Calculated properties

DFT-r2SCAN gives Ag2SiS3 in Cc (-3% uniaxial strain along [010]) a largest Ag–ligand distance in the first coordination shell of 2.624 Å and a mean lateral strain ε_lat of 1.294 %. PET-OMat-S (machine-learned potential) gives Al4PAs3 in C2/m a bulk modulus B0 of 85 GPa. SevenNet-0 (machine-learned potential) gives Rb2KIrO6 in Fm-3m a bulk modulus B0 of 32 GPa. r2SCAN+D3(BJ)-ATM predicts that Bi4O7 in P-1 (remark: without LO-TO splitting) has a highest-frequency Γ mode without LO–TO splitting of 656 cm⁻¹.